| crystal | space group | case | measured | theory | remark | result |
|---|---|---|---|---|---|---|
| H2PbCr2As2O10 | C2/m | - | - | GGA-PBE | - | mean electron effective mass 0.87 electron masses |
| tetragonal Ba2 O6 Sc1 Ta1 | P4/mmm, tetragonal | -1.2% (001) biaxial strain | - | r²SCAN | doubtful | hole mass (harmonic mean over directions) 1.634 m_e |
| Sn2FeNbO6 | P4/mmm | - | - | GGA-PBEsol | - | volume 12 Å³ per atom |
| Sr3HfF10 | Pmmm | - | - | GGA-PBEsol | doubtful: it includes the strain energy of another functional's geometry | formation energy -3.8 eV per atom |
| rocksalt InP | Fm-3m, cubic | - | bulk modulus 130 GPa (NaCl, high-pressure phase, extrapolated to zero pressure, ADXD) | PBE+D4 | - | bulk modulus 83 GPa |
| Nb1 Se2 | - | 2D form | - | r²SCAN | - | work function 5.7 eV |
| rhombohedral Ni3Se2 | R32, rhombohedral | -1% (0001) biaxial strain | - | GGA-PBE | - | density of states within about 0.2 eV of the Fermi level 0.436 states/eV per atom; energy relative to the unstrained cell 2.460 meV/atom; mean in-plane stress, positive in tension -2.450 GPa |
| monoclinic C7 Ge5 | Cm, monoclinic | at a pressure of 4 GPa | - | GGA-PBEsol | - | theoretical band gap 0.0 eV |
| monoclinic Au1 Cl4 Sc1 | C2/m, monoclinic | at a pressure of 6 GPa | - | GLLB-SC | - | theoretical smallest direct gap 2.658 eV |
| trigonal C1 N1 Ta2 | P3m1, trigonal | -2% (0001) biaxial strain | - | r²SCAN | - | volume 13 Å³ per atom |
| orthorhombic ordered Hf0.5Ti0.5N | Pmmn, orthorhombic | - | - | GGA-PBE | - | density 9.877 g/cm³; mean distance to the nearest neighbour 2.186 Å; lattice constant a 3.062 Å; lattice constant b 5.304 Å; lattice constant c 5.267 Å; mean distance from the Ti site to its 6 nearest neighbours 2.180 Å |
| Mn6InSnC2 | P4/mmm | - | - | SevenNet-0 (machine-learned potential) | without LO-TO splitting | highest zone-center phonon frequency 513 cm⁻¹ |
| wurtzite AlN | P63mc | - | a = 3.111, c = 4.978 Å (wurtzite, 298 K), density 3.25 g/cm³ (wurtzite, 300 K) | GGA-PBEsol | - | lattice constant a 3.115 Å; lattice constant c 4.989 Å; density 3.248 g/cm³; mean distance to the nearest neighbour 1.893 Å; shortest distance from N to its first shell of neighbours 1.893 Å; longest distance from N to its first shell of neighbours 1.905 Å |
| TmCd | Pm-3m | - | - | PW91 | - | largest spin moment on one atom 1.272 μB |
| PdSb2S6 | C2/m | - | - | SevenNet-l3i5 (machine-learned potential) | doubtful: it includes the strain energy of another functional's geometry | formation energy -0.1 eV per atom |
| rhombohedral Bi1 Fe2 O6 Sc1 | R3, rhombohedral | -1.5% (0001) biaxial strain | - | DFT-LDA | - | lattice constant a 5.154 Å; lattice constant c 13.65 Å; density 7.324 g/cm³; mean distance to the nearest neighbour 1.957 Å; shortest distance from Bi to its first shell of neighbours 2.296 Å; longest distance from Bi to its first shell of neighbours 2.400 Å |
| cubic Co1 Cu1 Mn1 Pb1 | F-43m, cubic | - | - | GGA-PBEsol | - | theoretical band gap 0.0 eV |
| orthorhombic As2 Ga1 K2 Na1 | Ibam, orthorhombic | -3% (001) biaxial strain | - | WC | doubtful | hole mass (harmonic mean over directions) 0.384 m_e |
| tetragonal Ge2 Nb1 O8 Sc1 | I-4, tetragonal | +2% [001] uniaxial strain, lateral dimensions fixed | - | GGA-PBEsol | - | theoretical smallest direct gap 3.034 eV |
| orthorhombic Re1 S8 Ta2 W1 | Pmm2, orthorhombic | -1% (010) biaxial strain | - | DFT-LDA | - | density of states within about 0.4 eV of the Fermi level 0.221 states/eV per atom |
| WMoN2 | P3m1 | +1.5% shear strain between [1-100] and [11-20] | - | GGA-PBEsol | - | density of states within about 0.4 eV of the Fermi level 0.383 states/eV per atom; energy relative to the unstrained cell 1.469 meV/atom; shear stress 3.149 GPa |
| cubic Al4 Mg1 O8 Zn1 | F-43m, cubic | - | - | MACE-MPA-0 (machine-learned potential) | without LO-TO splitting | highest zone-center phonon frequency 727 cm⁻¹ |
| HfGe3Si2N8 | Pm | - | - | r²SCAN | - | formation energy -0.7 eV per atom |
| Bi4AsTe4I | C2/m | - | - | PBE+D3(BJ) | - | shortest distance from I to its first shell of neighbours 3.259 Å; longest distance from I to its first shell of neighbours 3.320 Å |